Computed values

Formula & Space group & System & Method & Remark & Result \\
\hline
MoSi$_2$ & I4/mmm & interstitial P diffusion, on the way P takes a site of Si and pushes that atom out & PBEsol on rescaled r2SCAN geometries & not checked against measurements & migration barrier for diffusion along [001] (without zero-point energy) 1.43 eV; migration barrier for diffusion along [001] (with zero-point energy from r2SCAN) 1.41 eV \\
reactant complex of the gas-phase protolysis MoO2(acac)2 + CH3OH → MoO2(CH3O)(acac) + Hacac & - & singlet; Hacac: acetylacetone (enol), acac: acetylacetonate & ωB97X-D3(BJ) & - & Mo-O distance (bond that the reaction breaks) 2.00 Å; Mo-O Mayer bond order (bond that the reaction breaks) 0.87; H-O distance (bond that the reaction breaks) 0.97 Å; H-O Mayer bond order (bond that the reaction breaks) 0.95; Mo-O distance (bond that the reaction forms) 4.20 Å; Mo-O Mayer bond order (bond that the reaction forms) 0.00 \\
wurtzite BeO & - & B–H complex (B$_{\mathrm{Be}}$–H$_{\mathrm{i}}$), charge 0 & r²SCAN & such values missed their lab check, which had only other elements & initial-state Be 1s binding-energy shift from the perfect crystal (mean over 2 atoms 1.8 Å from the defect's centre) 0.73 eV; initial-state Be 1s binding-energy shift from the perfect crystal (mean over 2 atoms 2.3 Å from the defect's centre) 0.39 eV; initial-state Be 1s binding-energy shift from the perfect crystal (one atom 2.7 Å from the defect's centre) 0.20 eV; initial-state Be 1s binding-energy shift from the perfect crystal (mean over 2 atoms 3.0 Å from the defect's centre) 0.13 eV; initial-state Be 1s binding-energy shift from the perfect crystal (mean over 2 atoms 3.8 Å from the defect's centre) -0.49 eV \\
α-cristobalite SiO2(101) with 4.9 single silanols per nm² & - & band of the skeletal bend at CH bonded to two C and Hf (the lower in wavenumber of 2 such; 2 modes per cell) at the reacting site before the step O-Hf(C5H5)(OH)2* + H2O → O-Hf(OH)3* + CpH (earlier: HfCp(NMe2)3 binds at O-H and loses NMe2 as HNMe2, then H2O replaces the grafted group's NMe2 with OH, releasing HNMe2 (twice)), 1.6 nm² cell & r2SCAN+rVV10 & - & share of the named motion in the band 78 % \\